Computed values

* Mg4Sr (space group I4/m): r2SCAN shortest Mg–Mg bond length 2.88 Å, Sr–Mg nearest-neighbor distance 3.47 Å
* Ir6NbTi5 (space group Immm): r2SCAN Ti–Ir nearest-neighbor distance 2.58 Å, Ti–Nb nearest-neighbor distance 2.74 Å
* Ag2Ca2SrGe2 (space group R-3m): r2SCAN Ag–Ge nearest-neighbor distance 2.72 Å, Ca–Ge nearest-neighbor distance 2.99 Å, Sr–Ag nearest-neighbor distance 3.44 Å
* SrPdPtSn2 (space group I-4m2): r2SCAN Pd–Sn nearest-neighbor distance 2.65 Å, Pt–Sn nearest-neighbor distance 2.65 Å, Sr–Pd nearest-neighbor distance 3.58 Å
* Sn4ZnV (space group P4/mcc): r2SCAN shortest V–V bond length 2.78 Å, shortest Zn–Zn bond length 2.78 Å, V–Sn nearest-neighbor distance 2.83 Å
* CdRbCs2F5 (space group Immm): r2SCAN Cd–F nearest-neighbor distance 2.20 Å, Cs–F nearest-neighbor distance 2.92 Å, Rb–F nearest-neighbor distance 3.19 Å
* FeZrC (space group P-62m): r2SCAN Fe–C nearest-neighbor distance 2.16 Å, Zr–C nearest-neighbor distance 2.45 Å
* ordered KHg0.5Zn0.5Br3 (space group R3): r²SCAN+rVV10 Zn–Br nearest-neighbor distance 2.35 Å, Hg–Br nearest-neighbor distance 2.57 Å, K–Br nearest-neighbor distance 3.23 Å
* GaAu3Th2 (space group Pmm2): r2SCAN Au–Ga nearest-neighbor distance 2.63 Å, shortest Au–Au bond length 2.78 Å, Th–Au nearest-neighbor distance 3.17 Å
* cubic Cu3N: r2SCAN Cu–N nearest-neighbor distance 1.89 Å
* InMn8Hf3 (space group P3m1): r2SCAN shortest Mn–Mn bond length 2.51 Å, Hf–Mn nearest-neighbor distance 2.95 Å, shortest Hf–Hf bond length 2.96 Å, Mn–In nearest-neighbor distance 2.98 Å
* AlMnZr (space group Amm2): r2SCAN shortest Mn–Mn bond length 2.54 Å, Mn–Al nearest-neighbor distance 2.57 Å, Zr–Al nearest-neighbor distance 3.05 Å, Zr–Mn nearest-neighbor distance 3.05 Å
* BiNbTi2 (space group P4/mmm): r2SCAN Ti–Bi nearest-neighbor distance 2.91 Å, Ti–Nb nearest-neighbor distance 2.91 Å
* CsRb4CuSb2 (space group R-3m): r²SCAN+rVV10 Cu–Sb nearest-neighbor distance 2.47 Å, Rb–Cu nearest-neighbor distance 3.64 Å, Rb–Sb nearest-neighbor distance 3.67 Å, Cs–Rb nearest-neighbor distance 3.84 Å
* Be2Ce3Si4 (space group C2/m): r2SCAN Be–Si nearest-neighbor distance 2.22 Å, Ce–Si nearest-neighbor distance 3.10 Å
* SbP2O7 (space group P21/c): r2SCAN P–O nearest-neighbor distance 1.52 Å, Sb–O nearest-neighbor distance 2.05 Å